With DFT-r2SCAN, we obtain for Ag₂HgGeSeTe₃ (Cm, no. 8) (Cm configuration, 50% heteroatomic pairs) (remark: doubtful: the gap is so narrow that the bands may be crossed or inverted) a computed band gap of 0.08 eV.
With DFT-PBEsol, we obtain for TiZr3SiGe (P-6m2) a volume of 17.8 Å³/atom.
With r2SCAN+rVV10, we obtain for CaSnO3 (R-3) an onset of strong absorption (10 per μm) of 4.745 eV, a reflectance at 589 nm of 9.979 %, a refractive index at 589 nm of 1.923, an extinction coefficient at 589 nm of 0.000, a refractive index at 193 nm of 2.090 and an extinction coefficient at 193 nm of 0.460.
Calculations on cubic Pt₃Al (+2% isotropic strain within the (111) plane) with PET-MAD-S 1.6 (machine-learned potential) yield a volume of 15.1 Å³/atom.
Calculations on HfCo3B2 (P6/mmm) (on the lattice of VCo3B2) with DFT-PBEsol yield a density of states within about 0.2 eV of the Fermi level of 0.470 states/eV per atom and a largest spin moment on one atom of 0.000 μB.
Calculations on NbW₃Se₆Te₂ (P6̄m2, no. 187) (uniaxial [11̄00] strain of +1.6%, laterally clamped) with HSE06+D3(BJ) yield a density of states within about 0.4 eV of the Fermi level of 0.198 states/eV per atom.
Calculations on Sr₅Bi₂OS (P4/mmm, no. 123) with DFT-r2SCAN yield a volume of 31.7 Å³/atom.
Calculations on MnCdS2 (P-4m2) with DFT-r2SCAN (remark: not the ground state) yield a net moment of 1.25 μB/atom.
With DFT-r2SCAN, we obtain for Cr₁₃CoIr₂ intermetallic (P4/mmm, no. 123) (lattice parameters set to Fe₁₃CoIr₂ values) (remark: doubtful) a net moment of 0.55 μB/atom.
With HISS, we obtain for Sr₂UCu₂S₅ (strontium uranium copper sulfide) (C2/m, no. 12) (+2% strain applied along the [001] axis) a computed band gap of 1.72 eV.
With MS0, we obtain for HfZr₂Mn₃ intermetallic (P3̄m1, no. 164) (treated as non-magnetic) a volume of 15.7 Å³/atom.
Calculations on NbTiMoS6 (P3m1) (-1% biaxial strain in the (0001) plane) with vdW-DF-C09 yield a computed band gap of 0.00 eV.
With PET-MAD-S 1.6 (machine-learned potential), we obtain for PbSn₂HgS₄ (lead tin mercury sulfide) (Cmmm, no. 65) a lowest optical phonon at the zone centre (negative if imaginary) of -105.7 cm⁻¹.
With MACE-MPA-0 (machine-learned potential), we obtain for Ba3RuO6 (C2/m) (remark: without LO-TO splitting) a top optical phonon of 654 cm-1.
Calculations on C₄H₆I₂N₂Zn (Cmcm, no. 63) (at 4 GPa) with DFT (LDA) (remark: doubtful) yield a hole mass (harmonic mean over directions) of 0.708 m_e.
With DFT-r2SCAN, we obtain for CrWMo2C2N2 (P-3m1) a density of states within about 0.4 eV of the Fermi level of 0.358 states/eV per atom.
Calculations on Cr₂Pt₂AgAu₃ intermetallic (Fmmm, no. 69) with rVV10 yield a density of states within about 0.2 eV of the Fermi level of 0.647 states/eV per atom, a spin polarisation near the Fermi level of 80.43 % and a largest spin moment on one atom of 3.559 μB.
With HSE06+D3, we obtain for selenium(IV) oxide (SeO₂) (Pmc2₁, no. 26) a computed band gap of 5.18 eV.
With PET-OMat-S (machine-learned potential), we obtain for Nb₃CoBi intermetallic (P2₁/m, no. 11) an energy of formation of 0.08 eV/atom.
Calculations on zirconium monogermanide (ZrGe) (P6₃/mmc, no. 194) (NiAs-type input structure) with DFT-r2SCAN yield an energy of formation of -0.68 eV/atom.
With DFT-PBEsol, we obtain for strontium aluminum niobate (Sr₂AlNbO₆) (P4/mmm, no. 123) (uniaxial [001] strain of +2%, laterally clamped) a computed smallest direct gap of 1.237 eV.
Calculations on K₂CoTe₂ (potassium cobalt telluride) (Ibam, no. 72) (treated as non-magnetic) with BLYP (remark: doubtful: the average over energy may be far from the value at the Fermi level itself, and can even change the other way) yield a density of states within about 0.4 eV of the Fermi level of 1.063 states/eV per atom.
Calculations on Mg2MnIBr5 (Cm) (spins alternating (001) planes) with PBEsol+SOC yield a net moment of 0.00 μB/atom.
Calculations on Lu₂Re₂C₃ (lutetium rhenium carbide) (C2/m, no. 12) with DFT-PBEsol yield an energy of formation of -0.31 eV/atom.